Computed values

TPSS run on Cu (Fm-3m) finished: DOS within ~0.4 eV of EF = 0.295 states/eV per atom
r2SCAN+SOC run on SnIn15La8Ca4Sr4 (R3m) finished: DOS within ~0.4 eV of EF = 0.607 states/eV per atom
DFT (r2SCAN) run on SnPd2Y (P6_3/mmc), neutral Pd_i, 32-atom cell finished: DOS within ~0.4 eV of EF = 0.472 states/eV per atom
optB88-vdW run on Pt3ZrSe5Te3 (P3m1), neutral V_Se (site 1 of 5), 36-atom cell finished: DOS within ~0.4 eV of EF = 0.352 states/eV per atom
hybrid DFT (HSE06) run on BiLa3O (R-3m), H_O, 1 in 9 finished: DOS within ~0.4 eV of EF = 0.829 states/eV per atom
PBEsol+SOC run on CoUBa2S6 (Fm-3m) finished: DOS within ~0.4 eV of EF = 0.670 states/eV per atom, highest spin magnetic moment among all atomic sites = 0.604 Bohr magnetons, maximum on-site orbital magnetic moment (absolute value) = 0.658 Bohr magnetons
rev-vdW-DF2 run on SnHfS3Te (P3m1), Se_S (site 2 of 3), 1 in 12 (remark: doubtful) finished: DOS within ~0.4 eV of EF = 0.269 states/eV per atom
rev-vdW-DF2 run on ordered CaGa0.5Al0.5 (Cmcm), In_Al, 1 in 8 finished: DOS within ~0.4 eV of EF = 0.614 states/eV per atom
r2SCAN+rVV10 run on Al3Cu4PtCo2 (P3m1), neutral V_Co (11-fold site), 30-atom cell finished: DOS within ~0.4 eV of EF = 0.459 states/eV per atom, spin polarization near the Fermi level = -23.55 %, total spin magnetic moment of the cell = 8.509 Bohr magnetons, highest spin magnetic moment among all atomic sites = 1.854 Bohr magnetons
DFT-PBEsol run on Rh2IrW (Amm2), Mo_W (site 2 of 2), 1 in 8 finished: DOS within ~0.4 eV of EF = 0.673 states/eV per atom
DFT (LDA) run on Mg2Sc2Ir4B (I4/mmm), N substituting for B, 1 in 4 finished: DOS within ~0.4 eV of EF = 0.266 states/eV per atom
DFT-PBEsol run on Pt9CoFe2 (P4/mmm), neutral Pt_Fe, 48-atom cell (remark: not the ground state) finished: DOS within ~0.4 eV of EF = 1.129 states/eV per atom, spin polarization near the Fermi level = -34.97 %, total spin magnetic moment of the cell = 40.25 Bohr magnetons, highest spin magnetic moment among all atomic sites = 3.257 Bohr magnetons
r2SCAN+D3(BJ) run on Mg5Zn4 (I4/mmm), In substituting for Zn, 1 in 12 finished: DOS within ~0.4 eV of EF = 0.313 states/eV per atom
hybrid DFT (HSE06) run on CaSrGe2N2 (P2_1/m) finished: DOS within ~0.4 eV of EF = 0.154 states/eV per atom
HSEsol run on H-phase AlTi2C finished: DOS within ~0.4 eV of EF = 0.264 states/eV per atom
hybrid DFT (HSE06) run on InCu2Mg (P6_3/mmc), Ni_Cu, 1 in 12 finished: DOS within ~0.4 eV of EF = 0.266 states/eV per atom
DFT (LDA) run on Sn4Si4CGe7 (Pm) finished: DOS within ~0.4 eV of EF = 0.081 states/eV per atom
DFT-PBEsol run on Zr4CO (Pnc2), neutral V_C, 24-atom cell finished: DOS within ~0.4 eV of EF = 0.744 states/eV per atom
DFT-PBEsol run on ordered SrAl0.5In0.5 (Cm) finished: DOS within ~0.4 eV of EF = 0.728 states/eV per atom
hybrid DFT (HSE06) run on Al3Cu4 (R-3), neutral H_i, 28-atom cell finished: DOS within ~0.4 eV of EF = 0.160 states/eV per atom
r2SCAN+rVV10 run on Al5Ru8Ti3 (I4mm), neutral V_Al (site 5 of 5), 32-atom cell finished: DOS within ~0.4 eV of EF = 0.747 states/eV per atom
r2SCAN+rVV10 run on AuVTi2 (P4_2/mmc), Mn_Ti, 1 in 16 (remark: doubtful: the cells may be in different spin or electronic states, so their differences needn't come from the stated change) finished: DOS within ~0.4 eV of EF = 0.844 states/eV per atom, total spin magnetic moment of the cell = 6.977 Bohr magnetons
BEEF-vdW run on Cu3Ag5 (C2/m), Co_Cu (12-fold site), 1 in 9 (remark: doubtful) finished: DOS within ~0.4 eV of EF = 0.353 states/eV per atom
hybrid DFT (HSE06) run on ordered Ag2Al0.5Ga0.5 (P321) finished: DOS within ~0.4 eV of EF = 0.259 states/eV per atom, ΔH_mix relative to Ag2Al (P-62m) and Ag2Ga (P-62m) = 0.863 meV atom⁻¹
hybrid DFT (HSE06) run on V3Ni (Pm-3n), Al substituting for Ni, 1 in 8 finished: DOS within ~0.4 eV of EF = 0.681 states/eV per atom
r2SCAN+rVV10 run on Ti6RuCu5 (Cmm2) finished: DOS within ~0.4 eV of EF = 0.738 states/eV per atom
DFT (r2SCAN) run on L10 AlMn, Fe_Al, 1 in 16 finished: DOS within ~0.4 eV of EF = 0.542 states/eV per atom, spin polarization near the Fermi level = -39.98 %, highest spin magnetic moment among all atomic sites = 2.939 Bohr magnetons
hybrid DFT (HSE06) run on Ag2MgBa3 (P4/mmm) finished: DOS within ~0.4 eV of EF = 0.805 states/eV per atom
OFR2 run on 4Ha-TaSe2, O_Se (site 3 of 4), 3.12% O (remark: doubtful: the cells may differ in a second way, such as a distortion that only some of them made, so their differences needn't come from the stated change) finished: DOS within ~0.4 eV of EF = 0.625 states/eV per atom
r2SCAN+D3(BJ) run on NaPoSe2 (I4_1/amd), neutral Se_Na, 32-atom cell (remark: doubtful) finished: DOS within ~0.4 eV of EF = 0.232 states/eV per atom
DFT-PBEsol run on Ti4Zr2HfN7 (R3m) finished: DOS within ~0.4 eV of EF = 0.376 states/eV per atom
hybrid DFT (HSE06) run on W3Ta5 (P4/mmm), Sc_Ta (site 3 of 3), 1 in 20 finished: DOS within ~0.4 eV of EF = 0.790 states/eV per atom